crystal & space group & method & remark & result \\
\hline
MgCu$_{2}$SiS$_{4}$ & I$\bar{4}$2m, tetragonal & DFT-LDA & - & elastic modulus C$_{13}$ 76.72 GPa; elastic modulus C$_{33}$ 108.0 GPa; elastic modulus C$_{44}$ 39.58 GPa; Poisson's ratio (Voigt–Reuss–Hill average) 0.353; isotropic aggregate V$_{P}$ 6.071 km/s; polycrystalline transverse sound velocity 2.891 km/s \\
Fe$_{2}$VCSn & P4/mmm, tetragonal & GGA-PBEsol & not the ground state & elastic modulus C$_{13}$ 80.55 GPa; elastic modulus C$_{33}$ 417.9 GPa; elastic modulus C$_{44}$ 83.51 GPa; maximum spin magnetic moment on a single atom 1.330 μ_B; Poisson's ratio (Voigt–Reuss–Hill average) 0.247; isotropic aggregate V$_{P}$ 6.011 km/s \\
LaMnSiN & P4/nmm, tetragonal & GGA-PBEsol & - & elastic modulus C$_{13}$ 99.40 GPa; elastic modulus C$_{33}$ 294.4 GPa; elastic modulus C$_{44}$ 74.49 GPa; maximum spin magnetic moment on a single atom 1.500 μ_B; MAE per atom (> 0 for easy axis) 0.018 meV atom⁻¹; K$_{u}$ 0.187 MJ/m³ \\
Fe-Co-Al compound FeCo$_{5}$Al$_{4}$ & P4/mmm, tetragonal & GGA-PBEsol & - & elastic modulus C$_{13}$ 155.7 GPa; elastic modulus C$_{33}$ 272.8 GPa; elastic modulus C$_{44}$ 150.7 GPa; maximum spin magnetic moment on a single atom 2.761 μ_B; MAE per atom (> 0 for easy axis) 0.020 meV atom⁻¹; K$_{u}$ 0.287 MJ/m³ \\